Computed values

According to r2SCAN, a (100)-oriented KCO2H surface in Cmcm, No. 63 (5.8 Å film) has a conduction band minimum below the vacuum level of 1.92 eV. According to PBEsol, a (010)-oriented MgCd2Te3 surface in Cc, No. 9 (20.6 Å film) has a conduction band minimum below the vacuum level of 3.94 eV. At the PBEsol level, a (110)-oriented SrGeN2 surface in I-42d, No. 122 (8.0 Å film) shows a conduction band minimum below the vacuum level of 2.41 eV. According to r2SCAN, a (001)-oriented surface of zirconium titanate (ZrTiO4) in C2/m, No. 12 (14.4 Å film) has a conduction band minimum below the vacuum level of 3.43 eV. At the r2SCAN level, a (010)-oriented CaBiO3 surface in P2_1/c, No. 14 (12.0 Å film) shows a conduction band minimum below the vacuum level of 3.45 eV. According to r2SCAN, the (110) surface of GeTe in P4/m (13.8 Å film) has a conduction band minimum below the vacuum level of 4.46 eV. When GeTe (R3m) is measured, the electron affinity is 4.2 eV (2e+20 carriers per cm³, from Al-Al2O3-GeTe junction, tunnelling). At the r2SCAN level, the (100) surface of Rb2PBr5 in I4mm (19.3 Å film) shows a conduction band minimum below the vacuum level of 3.41 eV. According to HISS, a (11-20)-oriented Ba2AuN surface in R3m, No. 160 (6.0 Å film) has a conduction band minimum below the vacuum level of 1.62 eV. At the LDA level, a 2D form of Li2SeI6 in R-3, No. 148 (3 layers) shows a conduction band minimum below the vacuum level of 4.77 eV. At the sX-LDA level, a (010)-oriented KSnH surface in P2_1/m, No. 11 (11.4 Å film) shows a conduction band minimum below the vacuum level of 2.77 eV. According to HSE06, a (001)-oriented Ti5Se4 surface in I4/m, No. 87 (3.4 Å film) has a conduction band minimum below the vacuum level of 3.59 eV. At the r2SCAN+D3(BJ) level, a 2D form of Sc2BiSbTe6 in Pm, No. 6 (2 layers) (remark: doubtful) shows a conduction band minimum below the vacuum level of 5.89 eV.